When gaseous HfCl3(OAc) (name: (acetato)trichlorohafnium) is calculated with G0W0@ωB97X-D3(BJ)//ωB97X-D3(BJ) (remark: not checked against measurements), the binding energy of occupied level 19, counted from the highest, with levels of like energy grouped is 25.2 eV, the binding energy of occupied level 20, counted from the highest, with levels of like energy grouped is 31.6 eV and the binding energy of occupied level 21, counted from the highest, with levels of like energy grouped is 34.7 eV.
When an In atom (bonded to 6 O; 3.33 Å from the defect) at an O vacancy with one H 3.5 Å away (charge -1; as H on metal; the missing O was bonded to 1 Ga and 3 Zn; the metals nearest to the vacant site are Zn at 1.5 Å, Ga at 1.7 Å, Zn at 2.0 Å, In at 3.3 Å and Ga at 3.5 Å) in amorphous indium gallium zinc oxide with an atomic ratio of In:Ga:Zn = 3:2:1 is calculated with LAK on r2SCAN geometries (remark: such values missed their lab check, which had only other elements; a learned potential made the glass; metals trap two of the electrons, and in HSE06 such forms are almost never as stable as charge +1), the ¹¹⁵In quadrupolar coupling constant C_Q is 206 MHz.
When Be migration by the interstitial mechanism in Pd2Si (P-62m) is calculated with RPBE on r2SCAN geometries (remark: not checked against measurements), the 3D migration barrier is 1.54 eV and the highest saddle-point energy along the Be diffusion path relative to bulk Be is 1.38 eV.
When one impact of a neutral 5 eV Cl atom on dimerized Si(100) (2×1) with a single Br chemisorbed on every dimer atom (normal incidence aimed 0.93 Å from Br and 0.70 Å from Si, the first 2.1 Å above the top and the second at the top, slab at 0 K, at F_max on the projectile) is calculated with PBEsol on r2SCAN geometries (remark: not checked against measurements; one trajectory, not a mean), the potential energy referenced to the undisturbed surface and a distant projectile is 1.98 eV.